According to DFT-PBEsol, a Cd_{Ga} center in GaBAs2 (P3m1) (1-in-9 replacement) (remark: doubtful) has a ΔE_sub of 0.95 eV.
According to DFT-PBEsol, a Sb_{Hg} center in HgAg2SiS4 (Pmn21) (1-in-4 replacement) has a ΔE_sub of 1.09 eV.
According to DFT-PBEsol, Zr substituting for Bi in YBiO3 (C2/c) (1 in 8) has a ΔE_sub of -4.50 eV.
At the DFT-HSE06 level, Ti substituting for Zr (next to 8 In, 1 Mg and 3 Zr) in MgZr5In6 (P-1) (1 in 10) shows a ΔE_sub of 0.45 eV.
According to DFT-r2SCAN, Bi substituting for Y (12-fold site) in Y8Te (P-62m) (1 in 24) has a ΔE_sub of -0.71 eV.
At the OFR2 level, a Cd_{Ga} center in pentamagnesium digallide (Mg5Ga2) (C2/c) (1-in-8 replacement) shows a ΔE_sub of 0.33 eV.
At the TM level, a Ge_{Al} center in γ-titanium aluminide (1-in-16 replacement) (remark: doubtful: it includes the strain energy of another functional's geometry) shows a ΔE_sub of -0.59 eV.
According to DFT-r2SCAN, a Zr_{Ca} center in InZnCaBa (F-43m) (1-in-8 replacement) (remark: doubtful) has a ΔE_sub of 1.08 eV.
At the mBEEF level, a Li_{Ag} center in Al7Ag (Fm-3m) (1-in-4 replacement) (remark: doubtful: it includes the strain energy of another functional's geometry) shows a ΔE_sub of -0.05 eV.
According to DFT-HSE06, a Fe_{Pt} center in Pt2Eu (Fd-3m) (1-in-16 replacement) has a ΔE_sub of 1.26 eV.
At the DFT-PBEsol level, a Si_{Al} center (site 2 of 2) in Al4Zr8CN3 (P-3m1) (1-in-12 replacement) shows a ΔE_sub of -0.35 eV.
At the r2SCAN+SOC level, a vanadium-for-Ti substitution in NiTi3Zr3Sb2 (P31m) (1-in-9 replacement) (remark: doubtful: it includes the strain energy of another functional's geometry) shows a ΔE_sub of 0.65 eV.
According to DFT-HSE06, a Si_{P} center (next to 1 B) in GaBPSb (Cm) (1-in-6 replacement) (remark: doubtful: it includes the strain energy of another functional's geometry) has a ΔE_sub of 1.25 eV.
At the DFT-r2SCAN level, a K_{Li} center in lithium peroxide (LiO) (P42/mnm) (1-in-16 replacement) (remark: doubtful: the cell isn't fully relaxed) shows a ΔE_sub of 1.61 eV.
According to DFT-HSE06, Ag substituting for Cu (next to 10 Cu and 2 Ti) in TiCu8 (I4/mmm) (1 in 24) (remark: doubtful: it includes the strain energy of another functional's geometry) has a ΔE_sub of 0.40 eV.
At the DFT-r2SCAN level, Ni substituting for Ir (4-fold site) in La2AgIr3Ge4 (C222) (1 in 9) shows a ΔE_sub of 0.38 eV.
According to DFT-HSE06, a Ge_{Sn} center in ordered MgSn0.5Si0.5P2 (I-4) (1-in-8 replacement) has a ΔE_sub of 0.07 eV.
At the BEEF-vdW level, a Bi_{Cu} center (site 1 of 2) in CZTS (Cu2ZnSnS4) (I-4) (1-in-10 replacement) shows a ΔE_sub of 2.35 eV.
At the DFT-r2SCAN level, a Pd_{Ni} center (site 1 of 3) in Bi2Ni3Se2 (C2/m) (1-in-12 replacement) shows a ΔE_sub of -0.26 eV.
At the r2SCAN+D3(BJ)-ATM level, a Ca_{Cu} center in ZnCu2I4 (I-42m) (1-in-10 replacement) (remark: doubtful) shows a ΔE_sub of -1.34 eV.
According to WC, a Fe_{Cu} center (9-fold site) in Sn2Cu4Sc3 (P31m) (1-in-12 replacement) (remark: doubtful: it includes the strain energy of another functional's geometry) has a ΔE_sub of 1.11 eV.
At the DFT-r2SCAN level, Sn substituting for W in BaWO4 (C2/c) (1 in 4) shows a ΔE_sub of 8.12 eV.
According to DFT-r2SCAN, Rh substituting for Si (site 1 of 2) in B3Si (Imma) (1 in 8) has a ΔE_sub of 1.22 eV.
According to DFT-PBEsol, a Bi_{As} center in Ga3PAsSb (P-4m2) (1-in-4 replacement) has a ΔE_sub of 1.02 eV.